Calculated properties

Crystal, System, Theory, Remark, Result
Si dangling bond back-bonded to three O atoms near the interface of SiO2 on Si0.75Ge0.25(110) strained to Si, "4.3 Å into the amorphous SiO2 from interface 2, total charge 0, reaction: Si-H + H2O → Si-OH + H2", r2SCAN + transition-state theory with a kT/h prefactor, one path at one site in one model; may include a change elsewhere in the stack; not checked against measurements, "log10 k_f (k_f in s⁻¹, ZPE-corrected) at 125 °C 3.9; log10 k_f (k_f in s⁻¹, ZPE-corrected) at 400 °C 7.8; log10(k_reverse [s⁻¹]) at 125 °C, incl. ZPE -14.3; log10(k_reverse [s⁻¹]) at 400 °C, incl. ZPE -3.0"
V_O near the m-HfO2(001)/a-SiO2 interface, "6.0 Å into the amorphous SiO2 from interface 1, total charge 0, reaction: Si-Si + NH3 → Si-NH2 + H-Si", RPBE + transition-state theory with a kT/h prefactor, one path at one site in one model; not checked against measurements, "log10 k_f (k_f in s⁻¹, ZPE-corrected) at 125 °C -9.0; log10 k_f (k_f in s⁻¹, ZPE-corrected) at 400 °C 0.2; log10(k_reverse [s⁻¹]) at 125 °C, incl. ZPE -12.1; log10(k_reverse [s⁻¹]) at 400 °C, incl. ZPE -1.7"
Si3≡Si• dangling bond near the HfSiO4/Si(001) interface, "0.6 Å into the Si from interface 1, the upper (001) face of Si against HfSiO4, total charge 0, reaction: Si-H + HF → Si-F + H2", HISS + transition-state theory with a kT/h prefactor, one path at one site in one model; not checked against measurements, "log10 k_f (k_f in s⁻¹, ZPE-corrected) at 125 °C -5.2; log10 k_f (k_f in s⁻¹, ZPE-corrected) at 400 °C 2.4; log10(k_reverse [s⁻¹]) at 125 °C, incl. ZPE -10.1; log10(k_reverse [s⁻¹]) at 400 °C, incl. ZPE -0.4"
SiO2 on (001) silicon, "Si dangling bond (backed by three Si, a centre of the Pb family) near the interface, 0.9 Å into the Si from interface 1, total charge 0, reaction: Si-H + HF → Si-F + H2", r2SCAN+rVV10 + transition-state theory with a kT/h prefactor, one path at one site in one model; not checked against measurements, "log10 k_f (k_f in s⁻¹, ZPE-corrected) at 125 °C -3.5; log10 k_f (k_f in s⁻¹, ZPE-corrected) at 400 °C 3.5; log10(k_reverse [s⁻¹]) at 125 °C, incl. ZPE -15.5; log10(k_reverse [s⁻¹]) at 400 °C, incl. ZPE -3.6"
SiO2 on Si0.5Ge0.5(001) strained to Si, "Si dangling bond (backed by two Si and one Ge, a centre of the Pb family) near the interface, 0.9 Å into the Si0.5Ge0.5 from interface 1, total charge 0, reaction: Si• + HCl → Si-Cl + H", r2SCAN + transition-state theory with a kT/h prefactor, "one path at one site in one model; a route with other bond changes is lower; the released atom ends up bonded, not free; not checked against measurements", "log10 k_f (k_f in s⁻¹, ZPE-corrected) at 125 °C 7.0; log10 k_f (k_f in s⁻¹, ZPE-corrected) at 400 °C 9.6"
vacant O site near the interface of SiO2 on both polar faces of GaN, "1.1 Å into the amorphous SiO2 from interface 2, the N face, (000-1), of GaN against SiO2, total charge 0, reaction: Si-Si + H2 → Si-H + H-Si", HISS + transition-state theory with a kT/h prefactor, one path at one site in one model; not checked against measurements, "log10 k_f (k_f in s⁻¹, ZPE-corrected) at 125 °C -21.7; log10 k_f (k_f in s⁻¹, ZPE-corrected) at 400 °C -7.3; log10(k_reverse [s⁻¹]) at 125 °C, incl. ZPE -12.1; log10(k_reverse [s⁻¹]) at 400 °C, incl. ZPE -1.6"